Calculated properties

Crystal & Symmetry & System & Method & Remark & Result \\
\hline
rhombohedral Sb & - & biaxial ε$_{∥}$ = -2.4%, (0001) plane & PBE+D3 & doubtful: the k-mesh, or the interpolation on it, may be too coarse & density of states within about 0.2 eV of the Fermi energy 0.150 states/eV per atom \\
klockmannite CuSe & P6$_{3}$/mmc & +1.6% [0001] uniaxial strain & MS2 & - & calculated energy band gap 0.00 eV \\